Relaxed structures from a DFT study of N on O's site near the interface of amorphous Al2O3 on amorphous In3GaZn2O8

They can include metastable forms and reference structures, such as a clean host or a free molecule. Learned potentials proposed many of the starting structures, and made any amorphous part.

A periodic cell (Al52Ga10In30NO157Zn20, charge +5), relaxed in r2SCAN:
270
Lattice="11 0 0 0 11 0 0 0 26.1985" pbc="T T T"
O 7.545 9.487 0.281
O 0.256 10.055 0.29
In 8.237 3.457 0.477
Zn 3.509 0.394 0.712
In 2.6 3.802 0.658
O 5.594 7.211 0.662
Zn 6.837 0.211 0.791
Ga 5.788 5.326 1.033
O 9.297 5.082 1.091
In 3.509 7.496 1.073
O 1.347 7.732 1.15
In 9.384 9.099 1.121
O 6.018 3.168 1.174
O 3.917 5.256 1.433
In 0.12 6.041 1.358
Zn 0.058 2.52 1.68
O 3.279 9.724 1.72
O 3.331 2.049 1.931
O 9.208 2.229 1.855
Zn 1.353 9.674 1.956
O 1.114 4.039 2.281
O 9.509 7.456 2.421
O 5.883 0.118 2.504
O 0.879 0.859 2.627
O 8.932 10.469 2.742
In 5.383 2.14 2.839
O 6.602 5.634 2.777
Zn 8.547 5.677 2.757
O 4.05 7.331 3.156
Zn 4.208 5.226 3.397
Ga 2.387 1.554 3.486
In 4.413 9.563 3.478
Ga 10.412 0.134 3.598
O 0.307 9.446 3.635
Zn 9.001 2.666 3.701
O 0.657 6.536 3.678
O 7.237 1.937 4.009
O 9.611 4.471 4.141
Ga 10.274 7.755 4.111
O 3.599 0.411 4.334
O 4.766 3.561 4.264
In 0.774 4.488 4.332
Zn 2.429 7.188 4.257
O 6.209 9.018 4.323
In 7.383 10.735 4.251
In 6.479 6.968 4.463
O 10.159 1.451 4.864
O 1.842 2.627 4.927
O 2.713 5.356 4.851
O 8.592 7.12 5.019
O 3.107 8.77 5.246
Zn 1.336 9.493 5.277
O 6.96 4.828 5.696
In 6.515 2.745 5.756
O 8.863 10.211 5.804
O 10.937 8.116 5.892
In 3.389 3.858 6.012
Zn 4.414 0.43 6.077
In 9.004 5.029 6.075
O 6.424 0.502 6.163
O 5.367 6.957 6.234
Zn 1.324 1.628 6.561
O 0.211 4.756 6.629
O 4.628 2.314 6.657
O 1.066 10.725 6.699
In 9.472 0.912 6.834
O 8.411 2.85 6.924
In 8.887 8.402 6.859
Zn 0.455 6.646 7.028
In 4.077 8.271 7.088
Zn 5.978 5.455 7.221
O 9.384 6.428 7.631
O 2.239 3.015 7.719
O 1.937 7.801 7.812
O 4.332 10.332 7.774
O 4.265 4.759 7.962
Ga 0.956 9.437 8.008
O 7.196 8.82 8.084
O 10.985 1.726 8.16
In 6.532 10.836 8.178
In 0.419 3.769 8.545
O 10.243 9.032 8.537
In 4.144 2.682 8.647
O 8.464 0.627 8.804
O 6.87 4.821 8.921
In 7.854 2.816 8.957
O 5.955 1.787 9.175
Zn 8.572 5.728 9.217
O 4.481 7.697 9.181
Zn 1.019 0.908 9.65
O 1.73 10.078 9.559
O 9.61 4.062 9.681
Zn 2.449 7.465 9.669
In 4.899 5.524 9.833
In 3.77 10.404 9.889
In 6.585 8.211 9.958
O 2.904 1.511 10.166
Ga 10.123 8.2 10.177
O 5.891 10.193 10.28
O 8.538 7.24 10.416
O 0.61 7.16 10.46
O 1.279 4.089 10.646
O 4.499 3.622 10.678
In 9.043 0.337 10.857
O 7.988 2.18 11.083
Ga 2.773 3.133 11.108
O 3.181 6.282 11.118
O 10.911 1.409 11.205
Zn 5.959 2.244 11.156
O 6.096 6.526 11.235
O 9.795 9.504 11.419
In 9.598 3.387 11.713
O 3.614 9.537 11.841
In 1.289 5.861 11.894
Zn 7.956 6.521 12.223
In 4.54 7.5 12.295
Zn 5.563 10.402 12.397
O 5.45 1.23 12.654
O 8.409 4.715 12.807
O 6.171 8.683 12.752
O 2.859 3.359 13.036
Ga 0.161 1.09 13.065
O 9.49 0.262 13.2
N 2.594 2 13.34
O 10.805 2.895 13.433
In 2.297 9.346 13.424
Ga 9.797 9.255 13.361
O 8.638 7.772 13.509
O 0.453 8.34 13.622
O 0.4 5.614 13.731
O 3.239 7.433 13.815
O 5.877 3.682 13.999
O 3.311 1.556 14.145
O 1.12 10.989 14.195
Ga 6.134 1.778 14.277
Al 7.635 4.163 14.363
O 7.891 2.352 14.546
Zn 4.142 4.125 14.494
Al 10.8 4.189 14.615
In 7.109 8.643 14.636
Al 0.521 7.048 14.845
O 6.545 10.686 14.752
O 9.292 9.708 15.185
In 9.002 0.785 15.323
O 7.17 5.646 15.372
O 9.279 4.442 15.453
O 2.934 9.392 15.456
O 4.028 5.718 15.696
Al 3.53 7.631 15.687
O 1.867 6.787 15.913
O 5.542 7.684 15.86
O 5.37 1.571 16.033
O 0.862 4.196 16.022
O 10.193 7.133 15.998
Al 1.679 10.52 15.954
O 3.123 3.413 16.178
Al 8.689 6.184 16.241
Al 6.151 0.042 16.444
Al 2.411 5.131 16.434
Al 5.674 5.851 16.37
O 10.367 2.137 16.489
O 1.999 1.046 16.7
Al 1.197 2.562 16.699
O 8.056 8.016 16.719
Al 9.754 8.8 16.653
O 0.354 9.674 16.814
O 7.831 0.234 17.006
Al 4.545 2.778 17.024
Al 9.395 3.519 17.215
O 5.603 4.181 17.218
O 5.436 9.739 17.353
Al 6.435 8.176 17.507
O 8.702 5.166 17.724
O 3.691 7.709 17.707
O 7.822 2.838 17.815
O 6.406 6.367 17.999
Al 7.057 4.447 18.203
O 2.304 5.256 18.207
O 2.621 10.248 18.198
Al 4.04 9.315 18.337
Al 7.775 1.21 18.461
O 4.085 1.983 18.493
O 1.368 2.636 18.533
Al 0.886 9.631 18.539
Al 2.483 1.034 18.691
Al 2.584 6.895 18.836
O 10.159 3.493 18.943
O 1.228 7.982 19.045
O 10.037 9.104 18.951
O 6.297 0.581 19.155
Al 1.079 4.368 19.212
O 6.735 8.525 19.234
O 0.762 0.263 19.352
O 9.255 0.902 19.353
Al 10.782 1.86 19.43
O 10.984 5.737 19.385
Al 7.116 6.811 19.735
Al 9.327 5.05 19.813
Al 10.591 7.441 19.817
O 7.377 4.741 19.919
O 8.852 6.836 19.937
Al 4.942 1.537 20.04
O 4.452 9.321 20.113
Al 9.393 10.3 20.141
Al 6.278 9.968 20.311
O 3.345 6.717 20.421
O 3.178 0.878 20.451
O 1.837 4.253 20.857
O 5.84 6.391 20.902
O 5.826 2.819 20.988
O 7.909 10.214 21.006
O 0.43 1.94 21.091
Al 0.967 0.194 21.303
Al 4.742 7.761 21.257
O 5.447 0.351 21.386
Al 6.048 4.632 21.375
O 2.01 9.738 21.399
O 9.756 4.641 21.512
O 0.055 7.459 21.529
Al 3.702 10.438 21.485
O 10.415 10.357 21.541
Al 2.892 5.498 21.62
O 6.105 8.801 21.925
Al 1.303 3.055 22.085
O 4.291 4.588 22.232
Al 6.459 1.657 22.334
Al 1.608 8.149 22.327
Al 10.993 5.773 22.433
O 3.55 8.208 22.544
Al 7.506 9.59 22.628
O 8.126 2.301 22.68
O 1.766 6.289 22.713
O 7.12 4.855 22.846
Al 8.779 4.13 22.939
O 2.69 2.438 23.044
O 0.969 0.419 23.165
O 0.503 4.021 23.274
Al 10.472 10.087 23.302
O 3.865 10.872 23.292
O 8.97 8.973 23.421
O 6.929 0.085 23.513
Al 4.085 3.404 23.547
O 5.529 2.38 23.706
O 9.716 5.916 23.675
Al 2.516 0.832 23.821
O 0.7 8.836 23.82
O 4.953 6.418 24.153
Al 4.091 7.895 24.19
Al 8.565 1.589 24.267
Al 6.525 5.776 24.257
Al 5.325 10.797 24.319
Al 9.216 7.435 24.364
O 9.856 0.372 24.518
O 9.285 3.38 24.605
O 7.52 7.165 24.806
O 5.331 9.096 24.801
Al 0.029 3.833 24.952
O 3.994 3.389 25.335
O 2.766 8.055 25.328
Al 0.392 0.607 25.524
O 2.191 0.562 25.496
Al 5.661 2.565 25.605
O 6.614 4.641 25.626
Al 0.971 8.404 25.589
O 7.444 1.759 25.662
O 5.128 0.747 25.83
O 10.234 7.744 25.786
Al 6.521 8.241 25.807
O 0.355 2.337 25.921
O 1.016 4.935 25.927

A periodic cell (Al52Ga10In30NO157Zn20, charge +4, net moment 1 μB), relaxed in r2SCAN:
270
Lattice="11 0 0 0 11 0 0 0 26.1985" pbc="T T T"
O 7.536 9.486 0.271
O 0.229 10.039 0.316
In 8.212 3.451 0.49
Zn 3.474 0.391 0.705
In 2.599 3.811 0.665
O 5.585 7.23 0.67
Zn 6.822 0.202 0.798
Ga 5.788 5.349 1.046
O 9.285 5.068 1.123
In 3.494 7.503 1.081
O 1.327 7.717 1.149
In 9.362 9.074 1.133
O 6 3.15 1.166
O 3.913 5.271 1.426
In 0.116 6.019 1.396
Zn 0.053 2.543 1.695
O 3.268 9.726 1.729
O 3.315 2.053 1.91
O 9.207 2.221 1.851
Zn 1.344 9.64 1.974
O 1.112 4.057 2.301
O 9.511 7.445 2.443
O 5.887 0.114 2.511
O 0.88 0.862 2.61
O 8.925 10.455 2.744
O 6.585 5.656 2.8
Zn 8.532 5.675 2.787
In 5.373 2.134 2.851
O 4.016 7.344 3.163
Zn 4.215 5.26 3.397
Ga 2.381 1.565 3.476
In 4.414 9.566 3.494
Ga 10.417 0.127 3.575
Zn 9.009 2.674 3.7
O 0.66 6.539 3.704
O 0.309 9.444 3.653
O 7.238 1.961 3.992
Ga 10.266 7.749 4.144
O 4.759 3.586 4.234
O 9.614 4.475 4.164
O 3.639 0.458 4.31
Zn 2.428 7.207 4.31
O 6.217 9.007 4.32
In 7.399 10.732 4.274
In 0.785 4.495 4.374
In 6.495 6.962 4.546
O 10.151 1.437 4.834
O 1.849 2.622 4.925
O 2.728 5.373 4.877
O 8.603 7.123 5.055
O 3.108 8.808 5.268
Zn 1.316 9.484 5.322
O 6.957 4.876 5.733
In 6.584 2.768 5.766
O 8.875 10.19 5.84
O 10.941 8.109 5.913
In 3.427 3.864 6.003
Zn 4.454 0.51 6.053
O 6.463 0.521 6.124
In 9.027 5.022 6.115
O 5.365 7.015 6.325
Zn 1.397 1.613 6.597
O 4.711 2.388 6.66
O 0.254 4.76 6.651
O 0.983 10.728 6.728
In 9.582 0.894 6.829
O 8.494 2.873 6.884
In 8.922 8.406 6.939
Zn 0.486 6.651 7.056
In 4.097 8.377 7.15
Zn 5.973 5.483 7.282
O 2.317 3.005 7.665
O 9.424 6.426 7.652
O 4.361 10.452 7.718
O 1.958 7.809 7.824
O 4.298 4.801 8.088
Ga 0.993 9.453 8.08
In 6.579 10.851 8.145
O 0.057 1.751 8.196
O 7.236 8.821 8.181
In 0.529 3.78 8.585
O 10.31 8.973 8.633
O 8.55 0.615 8.737
In 4.169 2.667 8.679
In 7.963 2.828 8.93
O 6.966 4.809 8.913
O 6.067 1.831 9.034
Zn 8.628 5.755 9.26
O 4.387 8.179 9.348
O 1.786 10.109 9.595
Zn 1.147 0.964 9.697
O 9.669 4.075 9.703
Zn 2.498 7.434 9.677
In 3.87 10.314 9.905
In 5.066 5.348 9.971
O 3.015 1.498 10.169
In 6.707 8.379 10.15
Ga 10.27 8.15 10.296
O 6.018 10.401 10.285
O 1.436 4.002 10.533
O 8.644 7.249 10.468
O 0.755 7.129 10.632
O 4.655 3.466 10.732
In 9.144 0.3 10.768
Zn 6.05 1.909 11.015
O 8.069 2.107 11.034
O 3.348 6.266 11.014
O 10.96 1.386 11.223
O 6.189 6.543 11.195
Ga 2.919 3.097 11.285
O 9.851 9.503 11.472
In 9.608 3.366 11.714
In 1.514 5.665 11.959
O 3.692 9.645 11.972
Zn 8.048 6.498 12.218
In 4.566 7.586 12.161
O 6.301 8.689 12.552
O 5.457 1.288 12.681
Zn 5.551 10.424 12.74
O 8.401 4.691 12.799
O 2.72 4.139 12.876
Ga 0.178 1.096 13.083
N 2.544 1.885 13.074
O 9.503 0.285 13.243
O 10.774 2.893 13.45
In 2.281 9.281 13.422
Ga 9.789 9.292 13.415
O 8.684 7.746 13.537
O 0.294 5.65 13.709
O 0.432 8.383 13.705
O 3.341 7.382 13.767
O 3.197 1.663 13.989
O 5.824 3.893 14.042
Zn 4.083 4.6 14.072
Ga 5.999 2.042 14.236
O 1.152 10.982 14.193
Al 7.644 4.221 14.371
O 7.791 2.396 14.549
Al 10.778 4.218 14.602
In 7.091 8.499 14.603
O 6.315 10.428 14.676
Al 0.463 7.029 14.843
O 9.236 9.729 15.221
In 8.986 0.841 15.299
O 7.179 5.699 15.381
O 2.925 9.353 15.448
O 9.248 4.436 15.456
O 4.004 5.682 15.716
Al 3.523 7.597 15.672
O 5.26 1.549 15.91
O 1.859 6.761 15.851
O 5.511 7.644 15.86
Al 1.661 10.493 15.933
O 10.18 7.134 16.047
O 0.779 4.218 16.052
O 2.986 3.368 16.26
Al 8.681 6.193 16.287
Al 6.029 10.99 16.305
Al 2.371 5.098 16.417
Al 5.655 5.802 16.366
O 10.358 2.116 16.479
O 1.97 1.001 16.716
Al 1.261 2.577 16.669
O 8.03 8.002 16.74
Al 9.726 8.805 16.672
O 0.344 9.652 16.802
O 7.69 0.275 16.877
Al 4.479 2.766 16.959
Al 9.403 3.509 17.2
O 5.594 4.131 17.189
O 5.401 9.731 17.349
Al 6.398 8.16 17.493
O 8.686 5.146 17.743
O 3.669 7.684 17.71
O 7.821 2.82 17.799
O 6.375 6.333 17.996
Al 7.036 4.407 18.197
O 2.262 5.252 18.199
O 2.605 10.214 18.209
Al 4.021 9.288 18.34
Al 7.729 1.172 18.383
O 4.096 1.933 18.445
O 1.35 2.609 18.529
Al 0.874 9.607 18.519
Al 2.47 1.012 18.655
Al 2.556 6.876 18.834
O 10.145 3.475 18.937
O 9.999 9.078 18.913
O 1.197 7.962 19.044
O 6.299 0.553 19.171
Al 1.048 4.342 19.199
O 6.696 8.5 19.226
O 0.735 0.231 19.338
O 9.228 0.855 19.262
Al 10.762 1.83 19.381
O 10.955 5.717 19.393
Al 7.082 6.786 19.721
Al 9.298 5.029 19.802
Al 10.561 7.421 19.807
O 7.345 4.715 19.916
O 8.819 6.818 19.934
Al 4.932 1.516 20.014
O 4.432 9.303 20.117
Al 9.367 10.282 20.108
Al 6.259 9.954 20.301
O 3.159 0.871 20.426
O 3.318 6.7 20.421
O 1.807 4.232 20.852
O 5.815 6.373 20.902
O 5.797 2.802 20.986
O 7.892 10.193 20.993
O 0.391 1.921 21.058
Al 0.942 0.174 21.263
Al 4.719 7.747 21.257
O 5.419 0.336 21.383
Al 6.023 4.614 21.374
O 1.994 9.719 21.385
O 9.722 4.629 21.509
O 0.028 7.449 21.521
O 10.389 10.334 21.511
Al 3.679 10.438 21.467
Al 2.861 5.477 21.615
O 6.088 8.783 21.924
Al 1.262 3.027 22.07
O 4.263 4.572 22.234
Al 6.435 1.64 22.329
Al 1.586 8.134 22.318
Al 10.963 5.761 22.42
O 3.525 8.179 22.547
Al 7.49 9.578 22.617
O 8.103 2.29 22.685
O 1.733 6.27 22.706
Al 8.755 4.121 22.941
O 7.091 4.84 22.852
O 2.656 2.422 23.04
O 0.944 0.406 23.112
O 0.47 3.996 23.269
Al 10.468 10.092 23.282
O 3.832 10.859 23.283
O 8.96 8.977 23.413
O 6.903 0.069 23.503
Al 4.058 3.381 23.542
O 5.504 2.358 23.705
O 9.691 5.913 23.668
Al 2.471 0.81 23.805
O 0.684 8.831 23.817
O 4.931 6.405 24.169
Al 4.068 7.881 24.193
Al 8.553 1.588 24.272
Al 6.508 5.774 24.262
Al 5.296 10.787 24.306
Al 9.2 7.438 24.354
O 9.853 0.372 24.518
O 9.264 3.375 24.611
O 7.499 7.175 24.788
O 5.305 9.089 24.795
Al 0.014 3.819 24.954
O 3.978 3.378 25.332
O 2.744 8.049 25.332
O 2.148 0.534 25.48
Al 0.356 0.595 25.573
Al 5.632 2.535 25.61
Al 0.946 8.391 25.59
O 7.424 1.748 25.661
O 6.621 4.668 25.651
O 5.1 0.728 25.826
O 10.21 7.74 25.781
Al 6.504 8.246 25.798
O 0.333 2.33 25.935
O 0.998 4.921 25.935

A periodic cell (Al52Ga10In30NO157Zn20, charge +5), relaxed in r2SCAN:
270
Lattice="11 0 0 0 11 0 0 0 26.1985" pbc="T T T"
O 0.311 10.056 0.204
O 7.532 9.464 0.281
In 8.246 3.464 0.47
O 5.548 7.166 0.643
In 2.589 3.775 0.657
Zn 6.884 0.216 0.809
Zn 3.566 0.382 0.772
O 9.271 5.124 1.029
Ga 5.763 5.282 1.037
In 3.477 7.474 1.069
O 1.328 7.724 1.135
In 9.4 9.11 1.095
O 6.023 3.18 1.185
O 3.892 5.231 1.435
In 0.127 6.011 1.374
Zn 0.087 2.429 1.598
O 3.289 9.693 1.718
O 9.229 2.238 1.816
O 3.342 2.055 1.946
Zn 1.354 9.726 1.915
O 1.081 3.995 2.256
O 9.512 7.464 2.395
O 5.873 0.123 2.49
O 0.893 0.817 2.59
O 6.603 5.63 2.75
Zn 8.542 5.699 2.717
O 8.925 10.498 2.669
In 5.383 2.141 2.835
O 4.02 7.313 3.144
Zn 4.2 5.235 3.4
Ga 2.377 1.54 3.473
In 4.399 9.523 3.491
Ga 10.399 0.12 3.568
Zn 9.008 2.7 3.649
O 0.65 6.516 3.649
O 0.298 9.438 3.601
O 7.255 1.955 3.962
O 9.609 4.498 4.103
Ga 10.279 7.752 4.086
O 6.232 8.991 4.248
In 7.372 10.732 4.203
O 3.566 0.378 4.321
O 4.785 3.571 4.257
In 0.769 4.462 4.314
Zn 2.41 7.171 4.259
In 6.505 6.95 4.456
O 10.19 1.492 4.777
O 2.7 5.336 4.829
O 1.849 2.617 4.902
O 8.616 7.143 4.996
O 3.085 8.754 5.24
Zn 1.326 9.502 5.254
O 6.97 4.886 5.645
In 6.51 2.79 5.688
O 8.915 10.232 5.701
O 10.961 8.116 5.873
Zn 4.401 0.467 6.045
In 3.392 3.855 6.006
In 9.018 5.06 6.046
O 6.406 0.491 6.062
O 5.317 6.961 6.17
Zn 1.348 1.611 6.536
O 4.665 2.331 6.642
O 0.233 4.766 6.604
In 9.503 0.963 6.717
O 1.018 10.722 6.674
O 8.418 2.899 6.82
In 8.942 8.448 6.827
Zn 0.472 6.654 7.027
In 4.058 8.273 7.079
Zn 5.955 5.485 7.169
O 9.419 6.47 7.592
O 2.268 2.958 7.673
O 4.321 10.353 7.742
O 4.258 4.762 7.921
O 1.918 7.826 7.859
O 7.225 8.847 7.989
Ga 0.953 9.476 8.03
O 10.979 1.759 8.095
In 6.503 10.844 8.076
In 0.466 3.785 8.526
O 8.44 0.656 8.585
In 4.14 2.697 8.649
O 10.256 9.064 8.615
In 7.832 2.872 8.838
O 6.889 4.874 8.842
O 5.973 1.78 9.081
O 4.551 7.702 9.101
Zn 8.588 5.793 9.173
O 1.752 10.173 9.534
Zn 1.117 1.029 9.587
O 9.585 4.113 9.599
Zn 2.412 7.489 9.714
In 4.91 5.539 9.785
In 6.612 8.203 9.847
In 3.801 10.431 9.875
O 2.972 1.548 10.223
O 5.954 10.192 10.217
Ga 10.191 8.213 10.274
O 1.421 4.08 10.438
O 8.58 7.278 10.404
In 9.101 0.334 10.513
O 4.609 3.619 10.637
O 0.671 7.21 10.682
O 8.007 2.135 10.939
O 10.792 1.534 10.976
O 3.264 6.324 11.023
Zn 6.002 2.221 11.07
Ga 2.888 3.185 11.233
O 6.151 6.55 11.164
O 9.742 9.611 11.429
In 9.435 3.498 11.611
O 3.686 9.436 11.746
In 1.483 5.656 11.936
Zn 7.958 6.597 12.215
In 4.589 7.476 12.239
Zn 5.671 10.376 12.299
O 5.619 1.204 12.586
Ga 0.178 1.364 12.776
O 8.265 4.741 12.794
O 6.193 8.656 12.78
O 2.663 4.029 12.852
O 1.834 0.504 12.971
O 10.765 3.092 13.237
O 9.903 0.308 13.437
In 2.434 9.345 13.409
Ga 9.829 9.355 13.365
O 8.7 7.829 13.489
N 2.821 1.212 13.677
O 0.289 5.774 13.665
O 3.299 7.419 13.794
O 0.516 8.617 13.823
O 3.676 0.478 14.018
O 5.796 3.623 14.106
Zn 4.009 4.178 14.173
Ga 6.126 1.718 14.287
Al 7.57 4.127 14.358
O 7.889 2.328 14.528
Al 10.781 4.306 14.513
In 7.12 8.65 14.633
Al 0.528 7.117 14.809
O 6.516 10.674 14.765
O 9.191 9.733 15.174
In 9.115 0.851 15.371
O 9.277 4.445 15.436
O 7.15 5.604 15.391
O 2.856 9.295 15.49
O 3.995 5.604 15.684
Al 3.516 7.536 15.663
O 1.519 0.909 15.766
O 0.847 4.126 15.895
O 1.851 6.719 15.87
O 5.499 7.619 15.879
O 10.176 7.126 15.954
O 5.369 1.54 16.079
Al 8.687 6.142 16.22
O 3.024 3.253 16.276
Al 2.374 5.025 16.38
Al 5.638 5.769 16.357
Al 1.788 10.343 16.357
Al 6.189 0.033 16.46
Al 1.234 2.444 16.505
Al 9.697 8.763 16.525
O 10.324 2.136 16.585
O 8.032 7.987 16.725
O 7.866 0.243 17.018
Al 4.523 2.745 17.041
O 0.258 9.607 16.978
Al 9.424 3.539 17.216
O 5.586 4.138 17.264
O 5.423 9.729 17.342
Al 6.386 8.134 17.494
O 8.729 5.168 17.742
O 3.593 7.766 17.696
O 7.869 2.851 17.87
O 6.39 6.33 18.002
O 2.618 10.488 17.998
Al 7.058 4.44 18.211
O 2.215 5.245 18.16
Al 3.984 9.376 18.29
O 1.382 2.422 18.402
Al 7.811 1.208 18.473
O 4.087 1.958 18.558
Al 0.668 9.613 18.721
Al 2.517 6.891 18.803
Al 2.51 1.093 18.984
O 10.285 3.52 18.955
O 1.228 8.029 19.147
O 6.331 0.568 19.168
Al 1.013 4.375 19.182
O 6.675 8.502 19.231
O 10.009 9.13 19.266
O 9.275 0.919 19.421
Al 10.826 1.828 19.421
O 0.8 0.209 19.503
O 10.978 5.787 19.462
Al 7.084 6.799 19.731
Al 9.314 5.066 19.839
O 7.38 4.732 19.926
Al 10.53 7.46 19.94
O 8.812 6.831 19.981
Al 5.003 1.526 20.075
O 4.361 9.365 20.07
Al 6.247 9.956 20.297
Al 9.356 10.377 20.323
O 3.335 6.696 20.363
O 3.225 0.9 20.588
O 1.85 4.211 20.792
O 5.816 6.377 20.893
O 5.861 2.802 21.009
O 0.46 1.944 21.116
O 7.846 10.194 21.07
Al 4.688 7.738 21.201
O 5.461 0.327 21.402
Al 6.05 4.621 21.365
Al 0.902 0.228 21.541
O 9.742 4.628 21.526
O 1.964 9.8 21.531
Al 2.886 5.477 21.559
O 10.985 7.487 21.637
Al 3.704 10.41 21.569
O 10.336 10.457 21.748
O 6.014 8.788 21.888
Al 1.339 3.075 22.089
O 4.292 4.588 22.182
Al 6.458 1.632 22.371
Al 1.574 8.16 22.372
Al 10.979 5.755 22.464
O 3.526 8.219 22.518
O 8.127 2.267 22.693
O 1.765 6.279 22.653
Al 7.39 9.545 22.661
O 7.11 4.843 22.839
Al 8.76 4.102 22.944
O 2.74 2.492 23.034
O 0.527 4.041 23.262
O 3.891 10.883 23.344
O 1.007 0.559 23.374
O 8.833 8.856 23.447
Al 10.276 9.936 23.424
O 6.894 0.055 23.543
Al 4.119 3.464 23.552
O 5.54 2.407 23.713
O 9.7 5.857 23.711
O 0.654 8.85 23.843
Al 2.63 0.939 23.903
O 4.908 6.371 24.107
Al 4.078 7.866 24.169
Al 8.579 1.579 24.288
Al 6.48 5.734 24.255
Al 9.155 7.34 24.42
Al 5.328 10.77 24.388
O 9.794 0.295 24.537
O 9.294 3.355 24.589
O 5.339 9.048 24.786
Al 0.034 3.826 24.937
O 7.474 7.084 24.864
Al 0.481 0.589 25.333
O 3.992 3.391 25.336
O 2.747 8.035 25.297
O 2.291 0.63 25.562
Al 5.679 2.59 25.608
O 6.563 4.574 25.592
Al 0.96 8.405 25.603
O 7.455 1.759 25.671
O 0.364 2.304 25.838
O 10.208 7.751 25.772
Al 6.505 8.208 25.84
O 5.158 0.755 25.857
O 1.012 4.923 25.921
